First-principles data

crystal, space group, functional, result, observed
sillimanite (Al2SiO5), -, DFT-r2SCAN, calculated density 3.24 g/cm3; E_hull (compound itself excluded from the hull) -1 meV per atom; cohesive energy per atom 6.46 eV/atom, density = 3.25 g/cm³ (fibrolite (sillimanite))
rhombohedral ZnTe6O13, No. 148, DFT-r2SCAN, calculated density 6.00 g/cm3; E_hull (compound itself excluded from the hull) 8 meV per atom; cohesive energy per atom 3.72 eV/atom, -
rhombohedral CaPtF6, No. 148, r2SCAN+rVV10, calculated density 5.21 g/cm3; E_hull (compound itself excluded from the hull) -84 meV per atom; cohesive energy per atom 4.31 eV/atom, "density = 4.86 g/cm³ (LiSbF6 type, powder)"
hexagonal AgNbS2, No. 194, r2SCAN+rVV10, calculated density 5.83 g/cm3; E_hull (compound itself excluded from the hull) -12 meV per atom; cohesive energy per atom 4.97 eV/atom; DOS at EF 0.10 per eV per atom, -
C36 MgNi2, P63/mmc, r2SCAN+rVV10, calculated density 6.19 g/cm3; E_hull (compound itself excluded from the hull) -67 meV per atom; cohesive energy per atom 4.03 eV/atom; DOS at EF 0.75 per eV per atom, -
orthorhombic Li2(OH)I, No. 62, r2SCAN+rVV10, calculated density 2.81 g/cm3; E_hull (compound itself excluded from the hull) -3 meV per atom; cohesive energy per atom 3.53 eV/atom, -
tetragonal Ag3GeS4, No. 121, DFT-r2SCAN, calculated density 4.87 g/cm3; E_hull (compound itself excluded from the hull) 32 meV per atom; cohesive energy per atom 3.26 eV/atom; DOS at EF 0.95 per eV per atom, -
cubic PaPt2Al, No. 225, DFT-r2SCAN, calculated density 14.22 g/cm3; E_hull (compound itself excluded from the hull) 231 meV per atom; cohesive energy per atom 6.22 eV/atom; DOS at EF 0.94 per eV per atom, -
Zr2TaC2, C2/m, DFT-r2SCAN, calculated density 8.81 g/cm3; E_hull (compound itself excluded from the hull) 25 meV per atom; cohesive energy per atom 7.75 eV/atom; DOS at EF 0.27 per eV per atom, -
rhombohedral CdGaSbS, No. 160, r2SCAN+rVV10, calculated density 5.21 g/cm3; E_hull (compound itself excluded from the hull) 14 meV per atom; cohesive energy per atom 3.04 eV/atom, -
tetragonal Fe5Ga2Si, No. 123, DFT-r2SCAN, calculated density 7.64 g/cm3; E_hull (compound itself excluded from the hull) 135 meV per atom; cohesive energy per atom 4.24 eV/atom; DOS at EF 0.68 per eV per atom, -
Sc2Cu2In, P4/mbm, DFT-r2SCAN, calculated density 6.16 g/cm3; E_hull (compound itself excluded from the hull) -36 meV per atom; cohesive energy per atom 4.07 eV/atom; DOS at EF 0.69 per eV per atom, -
triclinic Bi7Ta3O18, No. 1, r2SCAN+rVV10, calculated density 9.50 g/cm3; E_hull (compound itself excluded from the hull) 1 meV per atom; cohesive energy per atom 5.44 eV/atom, Bi7Ta3O18 (phase not stated): density = 9.395 g/cm³ (from XRD lattice parameters)
tetragonal CuIn2PSe2, No. 119, DFT-r2SCAN, calculated density 5.34 g/cm3; E_hull (compound itself excluded from the hull) 8 meV per atom; cohesive energy per atom 3.35 eV/atom, -
trigonal BiNiIO6, No. 163, DFT-r2SCAN, calculated density 7.03 g/cm3; E_hull (compound itself excluded from the hull) -22 meV per atom; cohesive energy per atom 3.65 eV/atom, -
monoclinic CuCrTeO6, No. 4, r2SCAN+U, calculated density 5.95 g/cm3; E_hull (compound itself excluded from the hull) 103 meV per atom; DOS at EF 0.02 per eV per atom, -
SiSe, C2/m, DFT-r2SCAN, calculated density 3.22 g/cm3; E_hull (compound itself excluded from the hull) 91 meV per atom; cohesive energy per atom 3.90 eV/atom, -
Al2SbP, I-42d, r2SCAN+rVV10, calculated density 3.52 g/cm3; E_hull (compound itself excluded from the hull) 36 meV per atom; cohesive energy per atom 3.90 eV/atom, -
SrPd2As2, I4/mmm, DFT-r2SCAN, calculated density 7.52 g/cm3; E_hull (compound itself excluded from the hull) 1 meV per atom; cohesive energy per atom 3.99 eV/atom; DOS at EF 0.37 per eV per atom, -
Ho4GaSe3, I4/mmm, r2SCAN+rVV10, calculated density 8.55 g/cm3; E_hull (compound itself excluded from the hull) -7 meV per atom; DOS at EF 0.22 per eV per atom, -
B2 YRh, No. 221, r2SCAN+rVV10, calculated density 8.09 g/cm3; E_hull (compound itself excluded from the hull) -86 meV per atom; cohesive energy per atom 5.95 eV/atom; DOS at EF 0.43 per eV per atom, -
orthorhombic Ba2YGaTe5, No. 36, DFT-r2SCAN, calculated density 5.44 g/cm3; E_hull (compound itself excluded from the hull) 7 meV per atom; cohesive energy per atom 4.04 eV/atom, -
monoclinic Bi2MgMnO6, No. 14, DFT-r2SCAN, calculated density 8.47 g/cm3; E_hull (compound itself excluded from the hull) 16 meV per atom; cohesive energy per atom 4.51 eV/atom, -
monoclinic Bi3SbTe6, No. 11, DFT-r2SCAN, calculated density 6.78 g/cm3; E_hull (compound itself excluded from the hull) 37 meV per atom; cohesive energy per atom 2.50 eV/atom, -
CrV(P2O7)2, P1, r2SCAN+U, calculated density 2.97 g/cm3; E_hull (compound itself excluded from the hull) 27 meV per atom, -
B2 CoGa, Pm-3m, OFR2, calculated density 9.29 g/cm3; DOS at EF 0.31 per eV per atom, -
monoclinic IrSb2, No. 14, DFT-r2SCAN, calculated density 10.78 g/cm3; E_hull (compound itself excluded from the hull) -76 meV per atom; cohesive energy per atom 4.51 eV/atom, "density = 11.17 g/cm³ (arsenopyrite, 298 K)"
hexagonal Ta2Co3Ge, No. 194, DFT-r2SCAN, calculated density 13.07 g/cm3; E_hull (compound itself excluded from the hull) 77 meV per atom; cohesive energy per atom 5.89 eV/atom; DOS at EF 0.89 per eV per atom, -
Pm4HgS2, Cmcm, r2SCAN+rVV10, calculated density 7.49 g/cm3; E_hull (compound itself excluded from the hull) 8 meV per atom; DOS at EF 0.60 per eV per atom, -
cubic ErCu6O8Cl, No. 225, r2SCAN+U, calculated density 6.12 g/cm3; E_hull (compound itself excluded from the hull) -23 meV per atom; DOS at EF 0.20 per eV per atom, -
Y5CSe4, R-3m, rev-vdW-DF2, calculated density 5.81 g/cm3; E_hull (compound itself excluded from the hull) 50 meV per atom; DOS at EF 0.36 per eV per atom, -
K2Hg3F8, C2/m, DFT-r2SCAN, calculated density 5.51 g/cm3; E_hull (compound itself excluded from the hull) 33 meV per atom; cohesive energy per atom 2.79 eV/atom, -